Computed values

- initially bare Rh(100), after adsorbing 7.0 I per nm², 1.15 nm² cell: r2SCAN+rVV10 (remark: from a provisional projection; its electronic state is in doubt; r2SCAN+rVV10's magnetism here may be an artefact) mean ICOHP of the intact back bonds to Rh before the modification (surface Rh bonded to 2 I of the added atoms) -1.33 eV, mean ICOHP of the intact back bonds to Rh after the modification (surface Rh bonded to 2 I of the added atoms) -1.22 eV